First-principles data

- Ni<sub>5</sub>SiSe<sub>2</sub> [I4/mmm], 2D form, 2-layer: LDA workfunction 4.85 eV
- La<sub>6</sub>AlSb<sub>2</sub> (10-10) surface [P-62m], thickness t = 22.0 Å: rMS-RPBEl workfunction 2.56 eV
- Nb<sub>3</sub>Ga<sub>2</sub>C (001) surface [P4<sub>1</sub>32], thickness t = 7.0 Å: PBEsol workfunction 3.93 eV
- HfCoSi [P4/nmm], (100) surface, 11.1 Å film: HISS workfunction 4.04 eV
- Mg<sub>4</sub>PdZn<sub>2</sub> (0001) surface [R-3m], thickness t = 14.4 Å: LDA workfunction 3.60 eV
- GdPtP (11-20) surface [P-6m2], thickness t = 6.2 Å: PBEsol workfunction 3.97 eV
- MnFe<sub>2</sub>Ni<sub>3</sub> (100) surface [P4/nmm], thickness t = 7.0 Å: HSE06 (remark: doubtful) workfunction 4.26 eV
- RhMnSe<sub>4</sub> [P2/m], 2D form, layer count 1: r2SCAN+rVV10 workfunction 5.63 eV
- Ca<sub>2</sub>LaRh (110) surface [Cmcm], thickness t = 11.2 Å: r2SCAN+SOC workfunction 2.81 eV
- MnNi2Zn [I4/mmm], (100) surface, 5.6 Å film: r2SCAN workfunction 4.45 eV
- Y<sub>2</sub>NiN<sub>2</sub> (110) surface [I4/mmm], thickness t = 9.7 Å: r2SCAN workfunction 2.81 eV
- V<sub>2</sub>W (10-10) surface [P6<sub>3</sub>/mmc], thickness t = 12.7 Å: HSE06 workfunction 4.56 eV
- Ti<sub>2</sub>NbPt<sub>3</sub> (001) surface [Imma], thickness t = 17.7 Å: r2SCAN workfunction 4.34 eV
- La<sub>6</sub>In<sub>2</sub>Al (10-10) surface [P-62m], thickness t = 7.3 Å: HSE06 workfunction 2.97 eV
- hexagonal UPt<sub>3</sub> (0001) surface, thickness t = 9.9 Å: r2SCAN (remark: doubtful) workfunction 4.51 eV
- Co<sub>3</sub>CuAl<sub>4</sub> (110) surface [P2/m], thickness t = 9.2 Å: r2SCAN workfunction 4.63 eV